DFT results

cubic PrMg(110)/rhombohedral BiFeO3(11-20) interface by r²SCAN+rVV10 with HSE06 band edges (remark: this method failed a lab check: a barrier's change between two metals on one substrate; 4f levels left out) → electron Schottky barrier 1.06 eV, hole Schottky barrier 2.32 eV
hexagonal C(0001)/SnSe(100) [Pnma] interface by r²SCAN+rVV10 with HSE06 band edges (remark: this method failed a lab check: a barrier's change between two metals on one substrate) → electron Schottky barrier 0.660 eV, hole Schottky barrier 0.323 eV
cubic Au(111)/rhombohedral RbSmSe2(0001) interface by r²SCAN+rVV10 with HSE06 band edges (remark: this method failed a lab check: a barrier's change between two metals on one substrate; 4f levels left out) → electron Schottky barrier 2.48 eV, hole Schottky barrier 0.0342 eV
Ca on ZnTe(110) by r²SCAN with HSE06 band edges (remark: this method failed a lab check: a barrier's change between two contacts on one III–V crystal; this method failed a lab check: a barrier's change between two nitrides or other such compounds on Si or Ge) → electron Schottky barrier 0.180 eV, hole Schottky barrier 1.78 eV
cubic Ir(111)/cubic Rb2PtCl6(111) interface by r²SCAN+rVV10 with HSE06 band edges (remark: this method failed a lab check: a barrier's change between two metals on one substrate) → electron Schottky barrier 0.437 eV, hole Schottky barrier 2.58 eV
I4/mmm In(110) on R-3m KPrTe2(0001), fit 3 by r²SCAN+rVV10 with HSE06 band edges (remark: this method failed a lab check: a barrier's change between two metals on one substrate; 4f levels left out) → electron Schottky barrier 0.596 eV, hole Schottky barrier 1.01 eV
hexagonal SrAg5(10-10)/monoclinic Al2O3(100) interface by r²SCAN+rVV10 with HSE06 band edges (remark: this method failed a lab check: a barrier's change between two metals on one substrate) → electron Schottky barrier 1.72 eV, hole Schottky barrier 4.92 eV
Fm-3m Au(110) on R-3m LaSb5O12(10-14) by r²SCAN+rVV10 with HSE06 band edges (remark: this method failed a lab check: a barrier's change between two metals on one substrate) → electron Schottky barrier 1.99 eV, hole Schottky barrier 2.72 eV
cubic Au(110)/trigonal BaMg2P2(10-11) interface, fit 3 by r²SCAN+rVV10 with HSE06 band edges (remark: this method failed a lab check: a barrier's change between two metals on one substrate) → electron Schottky barrier 0.548 eV, hole Schottky barrier 1.21 eV
cubic NiAl(110)/trigonal BaMg2P2(10-11) interface by r²SCAN+rVV10 with HSE06 band edges (remark: this method failed a lab check: a barrier's change between two metals on one substrate) → electron Schottky barrier 0.307 eV, hole Schottky barrier 1.45 eV
antimonene monolayer supported on Tl(0001) by r²SCAN+rVV10 with HSE06 band edges (remark: this method failed a lab check: a barrier's change between two contacts, against spectra) → electron Schottky barrier 0.535 eV, hole Schottky barrier 0.935 eV
Ir(001) on SnO2(100) (rutile structure) by r²SCAN+rVV10 with HSE06 band edges → electron Schottky barrier 0.227 eV
cubic Pb(110)/orthorhombic Sb2Se3(100) interface by r²SCAN+rVV10 with HSE06 band edges (remark: this method failed a lab check: a barrier's change between two metals on one substrate) → electron Schottky barrier 0.143 eV, hole Schottky barrier 1.20 eV
WGe2/AlAs(001) by r²SCAN with HSE06 band edges (remark: this method failed a lab check: a barrier's change between two contacts on one III–V crystal; this method failed a lab check: a barrier's change between two nitrides or other such compounds on Si or Ge) → electron Schottky barrier 0.936 eV, hole Schottky barrier 1.06 eV
Al(111) on AlF3(11−20) (rhombohedral trifluoride structure) by r²SCAN+rVV10 with HSE06 band edges → electron Schottky barrier 1.12 eV
cubic TmTl(111)/tetragonal CuPN2(100) interface by r²SCAN+rVV10 with HSE06 band edges (remark: this method failed a lab check: a barrier's change between two metals on one substrate; 4f levels left out) → electron Schottky barrier 2.11 eV, hole Schottky barrier 1.18 eV
cubic Al(111)/rhombohedral ZnGeO3(0001) interface, fit 2 by r²SCAN+rVV10 with HSE06 band edges (remark: this method failed a lab check: a barrier's change between two metals on one substrate) → electron Schottky barrier 0.712 eV, hole Schottky barrier 3.75 eV
CuZn(110) on MgO(001) (rock salt structure) by r²SCAN+rVV10 with HSE06 band edges → electron Schottky barrier 3.87 eV
ScSi/Si(100), with interfacial Te by r²SCAN with HSE06 band edges (remark: this method failed a lab check: a barrier's change on adding atoms) → electron Schottky barrier 0.254 eV, hole Schottky barrier 0.865 eV
hexagonal Zr(10-10)/hexagonal BeO(10-10) interface by r²SCAN+rVV10 with HSE06 band edges (remark: this method failed a lab check: a barrier's change between two metals on one substrate) → electron Schottky barrier 4.16 eV, hole Schottky barrier 5.43 eV
cubic NdCd(110)/trigonal HfSe2(0001) interface by r²SCAN+rVV10 with HSE06 band edges (remark: this method failed a lab check: a barrier's change between two metals on one substrate; 4f levels left out) → electron Schottky barrier 0.151 eV, hole Schottky barrier 0.848 eV
orthorhombic NiSi(111)/SnSe(100) [Pnma] interface by r²SCAN+rVV10 with HSE06 band edges (remark: this method failed a lab check: a barrier's change between two metals on one substrate) → electron Schottky barrier 0.228 eV, hole Schottky barrier 0.755 eV
cubic V(110)/tetragonal AgLaOS(102) interface by r²SCAN+rVV10 with HSE06 band edges (remark: this method failed a lab check: a barrier's change between two metals on one substrate) → electron Schottky barrier 0.554 eV, hole Schottky barrier 1.84 eV
hexagonal TaSi2(10-10)/cubic AlAs(110) interface by r²SCAN+rVV10 with HSE06 band edges (remark: this method failed a lab check: a barrier's change between two metals on one substrate) → electron Schottky barrier 0.947 eV, hole Schottky barrier 1.03 eV
trigonal Zr5Te6(10-10)/rhombohedral GaGeTe(0001) interface by r²SCAN+rVV10 with HSE06 band edges (remark: this method failed a lab check: a barrier's change between two metals on one substrate) → electron Schottky barrier 0.438 eV, hole Schottky barrier 0.366 eV
Pm-3m CoAl(110) on R-3m NaInSe2(01-12), fit 3 by r²SCAN+rVV10 with HSE06 band edges (remark: this method failed a lab check: a barrier's change between two metals on one substrate) → electron Schottky barrier -0.0947 eV, hole Schottky barrier 1.88 eV
P63/mmc C(0001) on Fm-3m Rb2Te(111) by r²SCAN+rVV10 with HSE06 band edges (remark: this method failed a lab check: a barrier's change between two metals on one substrate) → electron Schottky barrier 2.25 eV, hole Schottky barrier 0.271 eV
cubic Au(110)/rhombohedral KYS2(10-14) interface by r²SCAN+rVV10 with HSE06 band edges (remark: this method failed a lab check: a barrier's change between two metals on one substrate) → electron Schottky barrier 1.08 eV, hole Schottky barrier 2.17 eV
MoSSe monolayer (Se side down) supported on Ni(100) by r²SCAN+rVV10 with HSE06 band edges (remark: this method failed a lab check: a barrier's change between two contacts, against spectra) → electron Schottky barrier 0.936 eV, hole Schottky barrier 1.01 eV
R-3m B13C2(0001) on C2/c CaAl4O7(110) by r²SCAN+rVV10 with HSE06 band edges (remark: this method failed a lab check: a barrier's change between two metals on one substrate) → electron Schottky barrier 1.55 eV, hole Schottky barrier 4.33 eV
Fd-3m Ti2C(100) on P4/nmm BiOI(001) by r²SCAN+rVV10 with HSE06 band edges (remark: this method failed a lab check: a barrier's change between two metals on one substrate) → electron Schottky barrier -0.630 eV, hole Schottky barrier 2.64 eV
P42/mnm Ti2N(111) on P-4m2 AlInAs2(112) [zincblende (110)] by r²SCAN+rVV10 with HSE06 band edges (remark: this method failed a lab check: a barrier's change between two metals on one substrate) → electron Schottky barrier 0.359 eV, hole Schottky barrier 1.04 eV